Simulation summary

1. ZnSiN2 (space group R3m): optB88-vdW computed smallest direct gap 0.649 eV
2. alpha-chromium: PBEsol near-Fermi-level density of states (DOS, window half-width ≈ 0.2 eV) 0.687 states/eV per atom, mean Fermi velocity ⟨vF⟩ 5.375 10⁵ m/s, unscreened plasma energy averaged over polarisation directions 7.283 eV, mean ρ0 × λ over crystal directions 5.775 10⁻¹⁶ Ω m²
3. MoSi2-type AlAu2 (space group I4/mmm): PBEsol near-Fermi-level density of states (DOS, window half-width ≈ 0.2 eV) 0.235 states/eV per atom, mean Fermi velocity ⟨vF⟩ 11.61 10⁵ m/s
4. ZrCo₆Ge₃Si₃ (space group P-6m2), under biaxial strain of +0.8% in the (0001) plane: r2SCAN ΔE vs. the undeformed cell 1.675 meV/atom, mean biaxial stress (tension positive) 2.816 GPa
5. ordered CdS₀.₅Se₀.₅ (space group P3m1), P3m1 configuration, 17% heteroatomic pairs: MACE-MPA-0 (machine-learned potential) total energy minus that of the P3m1 configuration in which 33% of pairs are unlike -0.655 meV/atom
6. MgCuPCl (space group Pmm2): PBE near-Fermi-level density of states (DOS, window half-width ≈ 0.2 eV) 0.259 states/eV per atom, mean Fermi velocity ⟨vF⟩ 4.445 10⁵ m/s
7. CdMnTe₂ (space group Cmmm), under biaxial strain of +2% in the (100) plane: PBE lattice parameter a 8.594 Å, b 12.20 Å, c lattice constant 4.119 Å, calculated density 6.498 g/cm3, mean nearest-neighbour distance 2.976 Å, smallest first-neighbour distance of manganese 2.974 Å
8. GaAlSb2 (space group Cm): r2SCAN harmonic mean of the directional hole effective masses 0.132 m_e
9. NaCrO2 (space group C2/m), at 4.5 GPa: WC net magnetization 0.0 μ_B/atom
10. MoCo₂Si (space group Fm-3m), using the CrCo₂Si cell parameters: WC net magnetization 0.3 μ_B/atom
11. ordered W₀.₅Mo₀.₅SeTe (space group P3m1), under biaxial strain of -1% in the (0001) plane: optB88-vdW (remark: doubtful: the k-points may have missed a band edge, or a crossing of bands) me* 0.58 m_e
12. zinc-blende Sn₀.₅Ge₀.₅, P = 6 GPa: revPBE computed energy gap 0.0 eV
13. CoZnO3 (space group R-3), +1% uniaxial strain along [0001]: PBEsol lattice parameter a 4.872 Å, c lattice constant 13.65 Å, calculated density 6.120 g/cm3, mean nearest-neighbour distance 1.878 Å, smallest first-neighbour distance of oxygen 1.855 Å, maximum first-shell bond length around oxygen 1.970 Å
14. ordered Cd₀.₇₅Hg₀.₂₅Te (space group Cm), under biaxial strain of +2% in the (100) plane: MACE-MPA-0 (machine-learned potential) volume 38 A^3/atom
15. CuGaSiO4 (space group I212121), at 3 GPa: PBEsol me* 0.54 m_e
16. MgZr2O5 (space group Cmcm), +1.5% biaxial strain in the (001) plane: rigid-ion Morse (force field) ΔE vs. the undeformed cell 7.470 meV/atom, mean biaxial stress (tension positive) 5.594 GPa